{"compound": "cubic diamond (carbon)", "system": "native carbon interstitial complexed with a substitutional germanium dopant, charge -1, Cs symmetry, local vibrational mode: the highest of 5 found about its light atoms, mainly a stretch of C-C", "method": "r²SCAN", "remark": "the defect has a further local mode, which wasn't calculated", "change in harmonic wavenumber when the defect's carbon-12 atom is replaced by carbon-13 [cm⁻¹]": -37.3, "harmonic isotopic shift Δν relative to ¹²C on ¹³C labeling of a single site 1.32 Å from the C of the defect [cm⁻¹]": -29.0}
{"compound": "alpha-quartz germanium dioxide", "system": "hydrogen interstitial defect complexed with a missing oxygen atom, charge -1, C2 symmetry, local vibrational mode: the 4th highest of 4, in a phonon gap", "method": "r²SCAN", "remark": "its lab check passed, but had no case like this; the structure may be metastable in r2SCAN", "harmonic isotopic shift on replacing ¹⁶O with ¹⁸O at a site 0.97 Å from the defect's H [cm⁻¹]": -7.9}
{"compound": "zinc-blende AlAs", "space_group": "F-43m", "system": "O on As's site, charge -1, Cs symmetry, local vibrational mode: the 8th highest of 8, mostly of atoms other than the defect's O, in a phonon gap", "method": "r²SCAN", "remark": "its lab check passed, but had no case like this", "Δω_harm (¹⁶O → ¹⁸O at the defect O) [cm⁻¹]": -1.3}
{"compound": "wurtzite zinc oxide", "space_group": "P63mc", "system": "lithium interstitial defect complexed with magnesium at the zinc position, charge +1, Cs symmetry, local vibrational mode: the 4th highest of 5, in a phonon gap", "method": "r²SCAN", "remark": "its lab check passed, but had no case like this", "²⁴Mg → ²⁶Mg isotope shift of the harmonic frequency (defect Mg atom substituted) [cm⁻¹]": -4.8}
{"compound": "cubic Y2O3", "space_group": "Ia-3", "system": "N on O's site next to Si on Y's site, charge 0, C1 symmetry, local vibrational mode: the 3rd highest of 4", "method": "r²SCAN", "remark": "its lab check passed, but had no case like this", "harmonic ¹⁴N → ¹⁵N isotope shift for the defect N atom [cm⁻¹]": -0.6, "Δω_harm (²⁸Si→³⁰Si at defect Si) [cm⁻¹]": -7.2, "harmonic isotopic shift on replacing ¹⁶O with ¹⁸O at a site 1.72 Å from the defect's Si [cm⁻¹]": -16.4}
{"compound": "cubic zinc telluride", "system": "hydrogen interstitial defect complexed with a hydrogen interstitial defect, charge 0, nearly D2d symmetry, local vibrational mode: the 2nd highest of 4, mainly a rattling of the whole H2 molecule, 2-fold degenerate", "method": "r²SCAN", "isotope shift of the harmonic frequency on replacing both H atoms of the defect with D [cm⁻¹]": -165.5, "ratio of harmonic wavenumbers before and after replacing both H atoms in the defect with deuterium": 1.409}
{"compound": "monoclinic zirconia", "system": "titanium at the zirconium position complexed with nitrogen at the oxygen position, charge +2, at a 3-fold site of O, C1 symmetry, local vibrational mode: the only one, mainly a stretch of O-N", "method": "r²SCAN", "remark": "its lab check passed, but had no case like this", "harmonic ¹⁴N → ¹⁵N isotope shift for the defect N atom [cm⁻¹]": -18.1, "harmonic isotopic shift on replacing ¹⁶O with ¹⁸O at a site 1.37 Å from the defect's N [cm⁻¹]": -25.4}
{"compound": "baddeleyite-type hafnium oxide", "system": "hydrogen interstitial defect complexed with titanium at the hafnium position, charge 0, C1 symmetry, local vibrational mode: the highest of 3, mainly a stretch of O-H", "method": "r²SCAN", "remark": "rough, as the stretch pulls hard on its neighbours", "harmonic frequency shift on replacing the defect's hydrogen with deuterium [cm⁻¹]": -908.9, "harmonic H/D frequency ratio with the defect's H replaced by D": 1.374, "harmonic isotopic shift on replacing ¹⁶O with ¹⁸O at a site 0.98 Å from the defect's H [cm⁻¹]": -10.8}
{"compound": "4H-silicon carbide", "system": "native carbon interstitial complexed with magnesium at the silicon position, 4H polytype, charge +1, Cs symmetry, local vibrational mode: the 6th highest of 8, mostly of atoms other than the defect's C and Mg, in a phonon gap", "method": "r²SCAN", "remark": "its lab check passed, but had no case like this", "harmonic isotopic shift Δν relative to ¹²C on ¹³C labeling of a single site 1.52 Å from the C of the defect [cm⁻¹]": -17.8}
{"compound": "alpha-gallium nitride", "system": "missing gallium atom complexed with boron at the gallium position, charge -2, C1 symmetry, local vibrational mode: the 3rd highest of 5 found about its light atoms, in a phonon gap", "method": "r²SCAN", "remark": "its lab check passed, but had no case like this; the defect has a further local mode, which wasn't calculated", "¹¹B→¹⁰B isotope shift of the harmonic frequency for the defect's B atom [cm⁻¹]": 4.2}
{"compound": "germanium-I", "system": "substitutional tin dopant complexed with a substitutional nitrogen dopant, at the measured lattice, charge -1, Cs symmetry, local vibrational mode: the 2nd highest of 2", "method": "r²SCAN", "remark": "the structure may be metastable in r2SCAN", "harmonic ¹⁴N → ¹⁵N isotope shift for the defect N atom [cm⁻¹]": -16.9}
{"compound": "zinc blende gallium arsenide", "space_group": "F-43m", "system": "tellurium at the arsenic position complexed with boron at the gallium position, charge +1, C3v symmetry, local vibrational mode: the highest of 2, 2-fold degenerate", "method": "r²SCAN", "¹¹B→¹⁰B isotope shift of the harmonic frequency for the defect's B atom [cm⁻¹]": 23.7}
{"compound": "diamond cubic silicon", "system": "manganese interstitial defect complexed with a substitutional boron dopant, charge 0, Cs but nearly C3v symmetry, local vibrational mode: the highest of 3", "method": "r²SCAN", "¹¹B→¹⁰B isotope shift of the harmonic frequency for the defect's B atom [cm⁻¹]": 27.8, "Δω_harm (²⁸Si→³⁰Si, one Si at 2.08 Å from defect B) [cm⁻¹]": -2.2}
{"compound": "3C-gallium phosphide", "system": "hydrogen interstitial defect complexed with nitrogen at the phosphorus position, charge -1, C2v symmetry, local vibrational mode: the 4th highest of 6", "method": "r²SCAN", "remark": "the cell may be too small", "harmonic ¹⁴N → ¹⁵N isotope shift for the defect N atom [cm⁻¹]": -16.5}
{"compound": "zircon-type ZrSiO4", "system": "hydrogen interstitial defect, charge +1, C1 symmetry, local vibrational mode: the 2nd highest of 4, a bend or wag of H across its bond to O", "method": "r²SCAN", "harmonic isotopic shift on replacing ¹⁶O with ¹⁸O at a site 1.00 Å from the defect's H [cm⁻¹]": -3.2}
{"compound": "periclase (magnesium oxide)", "system": "boron at the magnesium position complexed with boron at the magnesium position, charge -1, C2v symmetry, local vibrational mode: the highest of 5, shared by the defect's B and B", "method": "r²SCAN", "remark": "its lab check passed, but had no case like this", "vibrational isotope shift Δν in the harmonic approximation with both B atoms of the complex changed from ¹¹B to ¹⁰B [cm⁻¹]": 65.8}
{"compound": "CuAu-type In0.5Ga0.5As", "system": "hydrogen interstitial defect complexed with a missing arsenic atom, In and Ga in alternate (001) planes (the real alloy is mostly random), charge +2, C2v symmetry, local vibrational mode: the 2nd highest of 3, a bend or wag of H across its bonds to In and In", "method": "r²SCAN", "remark": "the structure may be metastable in r2SCAN", "harmonic frequency shift on replacing the defect's hydrogen with deuterium [cm⁻¹]": -197.3, "harmonic H/D frequency ratio with the defect's H replaced by D": 1.407}
{"compound": "2H-molybdenum disulfide", "system": "rhenium at the molybdenum position complexed with carbon at the sulfur position, 2H polytype, at the measured lattice, charge -1, Cs symmetry, local vibrational mode: the 2nd highest of 3", "method": "r²SCAN", "change in harmonic wavenumber when the defect's carbon-12 atom is replaced by carbon-13 [cm⁻¹]": -22.2}
{"compound": "zinc blende boron arsenide", "system": "hydrogen interstitial defect complexed with a missing arsenic atom, charge +1, C3v symmetry, local vibrational mode: the 3rd highest of 3 found about its light atoms, mostly of atoms other than the defect's H, in a phonon gap", "method": "r²SCAN", "remark": "its lab check passed, but had no case like this", "harmonic frequency shift on replacing the defect's hydrogen with deuterium [cm⁻¹]": -16.6, "harmonic H/D frequency ratio with the defect's H replaced by D": 1.035, "vibrational isotope shift Δν in the harmonic approximation with one B lying 1.20 Å from the defect's H changed from ¹¹B to ¹⁰B [cm⁻¹]": 18.8}